Simulation summary

Task: estimate the PET-MAD-S 1.6 (machine-learned potential) result for AlGaBN3 (space group P3m1).
Answer: cell volume per atom 9 Å³ per atom

Task: estimate the MACE-MPA-0 (machine-learned potential) result for Pd2Pt2Fe3Mn (space group Pmmm).
Answer: cell volume per atom 14 Å³ per atom

Q: What does DFT (PBE) give for TbFeNi2Sn2 (space group Amm2)?
A: The cell volume per atom is 18 Å³ per atom.

Q: What does DFT (PBEsol) give for Si2CGe (space group Pm)?
A: The cell volume per atom is 15 Å³ per atom.

Q: What does PET-OMat-S (machine-learned potential) give for IrPdCo2Ge4 (space group Pm)?
A: The cell volume per atom is 15 Å³ per atom.

Task: estimate the MACE-MPA-0 (machine-learned potential) result for TiKO3 (space group P4mm).
Answer: cell volume per atom 16 Å³ per atom

Q: What does PBE+D3(BJ) give for BiSbSeTe2 (space group Cm) (-0.8% uniaxial strain along [100])?
A: The cell volume per atom is 31 Å³ per atom.

Q: What does CHGNet 0.3.0 (machine-learned potential) give for Heusler Co2FeGe (at 7.5 GPa)?
A: The cell volume per atom is 11 Å³ per atom.

Q: What does PBE+U give for Mn2NaSi3O9 (space group P-1)?
A: The cell volume per atom is 12 Å³ per atom.

Task: estimate the PBE+D3(BJ) result for beta-indium monoselenide.
Answer: cell volume per atom 29 Å³ per atom

Q: What does DFT (PBEsol) give for Sc4Al3N7 (space group Immm) (+1.2% biaxial strain in the (001) plane)?
A: The cell volume per atom is 10 Å³ per atom.

Task: estimate the PET-OMat-S (machine-learned potential) result for CuGaW2O8 (space group P2) (-1% uniaxial strain along [100]).
Answer: cell volume per atom 11 Å³ per atom

Task: estimate the EAM (force field) result for AlCuTa (space group Amm2) (at 2 GPa).
Answer: cell volume per atom 15 Å³ per atom

Task: estimate the DFT (r2SCAN) result for ordered CdSe0.25Te0.75 (space group Pmm2).
Answer: cell volume per atom 34 Å³ per atom

Q: What does DFT (LDA) give for TiHfCaBaO6 (space group I-4) (-1.5% biaxial strain in the (001) plane)?
A: The cell volume per atom is 12 Å³ per atom.

Q: What does DFT (PBEsol) give for ordered Hf0.25Ti0.75O2 (space group C2/m)?
A: The cell volume per atom is 11 Å³ per atom.